Calculated properties

[r²SCAN] SrCrTeO6 (space group P312): in-plane electron effective mass m*ab = 41 m_0, electron mass parallel to the c-axis = 26 m_0
[r²SCAN] BaSiH6 (space group R-3m): in-plane electron effective mass m*ab = 0.66 m_0, electron mass parallel to the c-axis = 0.27 m_0
[r²SCAN+rVV10] Tl2IrBr2F4 (space group C2/m): effective electron mass in the b direction = 7.6 m_0, electron effective mass at 2° from the normal to the ab plane = 29 m_0, electron effective mass at 2° from the a axis = 33 m_0
[r²SCAN+U] Ga2AlVO6 (space group C2/c): effective electron mass in the b direction = 22 m_0, me* at 18° from [10−1] = 24 m_0
[r²SCAN+rVV10] C16H28Co2N2O22P4 (space group P-1): effective electron mass along a direction 3° from [010] = 2.8 m_0, mn* at 22° to the bc-plane normal = 10 m_0
[r²SCAN+rVV10] C5H11N13O7 (space group P-1): conduction-band effective mass 22° off the ac-plane normal = 7.6 m_0, me* at 26° from [111] = 19 m_0, me* at 15° from [10−1] = 33 m_0
[r²SCAN] lithium cuprate (space group C2/m): me* (⊥ ab) = 2.7 m_0, effective electron mass in the b direction = 4.1 m_0, electron effective mass me* along the a direction = 26 m_0
[r²SCAN] BaPtP2O7 (space group Pnma): effective electron mass in the b direction = 3.2 m_0, electron mass parallel to the c-axis = 11 m_0, electron effective mass me* along the a direction = 26 m_0
[r²SCAN+rVV10] Tl2YAcS4 (space group P2/m): me* at 2° from [101] = 0.73 m_0, effective electron mass in the b direction = 1.6 m_0, me* at 2° from [10−1] = 1.8 m_0
[r²SCAN] Ba4RhIr2O10 (space group Cmc21): electron mass parallel to the c-axis = 2.3 m_0, electron effective mass me* along the a direction = 5.9 m_0
[r²SCAN+U+rVV10] VCl2F2 (space group P2/c): me* at 3° from [101] = 2.4 m_0, effective electron mass in the b direction = 7.0 m_0, me* at 2° from [10−1] = 24 m_0
[r²SCAN+rVV10] C8H11N9O5 (space group P21/m): electron effective mass at 10° from the a axis = 2.1 m_0, effective electron mass in the b direction = 3.7 m_0, electron effective mass at 10° from the normal to the ab plane = 5.4 m_0
[r²SCAN+rVV10] Cs3SrCd2Br9 (space group P-3m1): in-plane electron effective mass m*ab = 0.27 m_0, electron mass parallel to the c-axis = 0.39 m_0
[r²SCAN] CaLaPuN3 (space group P21/m): electron mass parallel to the c-axis = 0.71 m_0, electron effective mass me* along the a direction = 1.4 m_0, effective electron mass in the b direction = 1.4 m_0
[r²SCAN] La2B4O9 (space group P-1): effective electron mass along a direction 4° from [010] = 10 m_0, electron effective mass at 19° from the a axis = 39 m_0
[r²SCAN+rVV10] CuC10O2N2H8S2 (space group P-1): me* at 7° from [10−1] = 5.3 m_0, effective electron mass along a direction 16° from [010] = 22 m_0, me* at 34° from [1−11] = 29 m_0
[r²SCAN+U+rVV10] RbSnVCl6 (space group P312): in-plane electron effective mass m*ab = 4.2 m_0, electron mass parallel to the c-axis = 8.8 m_0
[r²SCAN+rVV10] Li2ThSnSe4 (space group P2/m): me* at 3° from [101] = 0.54 m_0, effective electron mass in the b direction = 0.62 m_0, me* at 2° from [10−1] = 5.0 m_0
[r²SCAN+rVV10] Rb2U2S5 (space group Cmce): effective electron mass in the b direction = 7.1 m_0, electron mass parallel to the c-axis = 7.1 m_0
[r²SCAN] RhRuTaO6 (space group P42nm): in-plane electron effective mass m*ab = 6.8 m_0, electron mass parallel to the c-axis = 6.4 m_0
[r²SCAN+rVV10] C22H12S4 (space group C2/c): effective electron mass in the b direction = 1.3 m_0, electron mass parallel to the c-axis = 3.1 m_0
[r²SCAN+U] SrMnIrO6 (space group P312): in-plane electron effective mass m*ab = 4.7 m_0
[r²SCAN] K2Cr4O13 (space group Pc): electron mass parallel to the c-axis = 9.7 m_0, effective electron mass in the b direction = 12 m_0
[r²SCAN+rVV10] Ca3GaSb3 (space group Cmce): effective electron mass in the b direction = 0.33 m_0, electron mass parallel to the c-axis = 0.35 m_0, electron effective mass me* along the a direction = 0.67 m_0